Calculated properties

* amorphous InGaZnO4, In atom (bonded to 5 O and 1 H; to 6 O without the defect; 1.90 Å from the defect) at interstitial H (charge -1; as H on metal; nearest metals In at 1.9 Å, In at 1.9 Å, Ga at 2.8 Å, Ga at 2.8 Å and Zn at 3.2 Å): LAK on r²SCAN geometries (remark: such values missed their lab check, which had only other elements; a learned potential made the glass; usually not the lowest form at this charge; includes a lasting rearrangement of the glass) quadrupole coupling C_Q of ¹¹⁵In -74 MHz
* amorphous In₂O₃ (a-In₂O₃), In atom (bonded to 6 O at 2.13 to 2.29 Å) (the lower in coupling of 2 such), pristine structure from quench run 4: HSE06 on r²SCAN geometries (remark: such values missed their lab check, which had only other elements; a learned potential made the glass) quadrupole coupling C_Q of ¹¹⁵In 136 MHz